Computed values

Compound; Method; Remark; Result
SnO2–ZnO–MgO glass (60 mol% SnO2, 29 mol% ZnO, 11 mol% MgO); r²SCAN+rVV10; a learned potential made the glass; "density 6.113 g/cm³; Young's modulus 121 GPa; mean coordination of the cations 5.35; mean bond length 2.047 Å; formation energy -1.82 eV/atom"
Ge17Te26S57 glass (at.%); r²SCAN+rVV10; a learned potential made the glass; "density 3.609 g/cm³; Young's modulus 16.1 GPa; mean coordination 2.36; mean bond length 2.336 Å; formation energy -0.0896 eV/atom"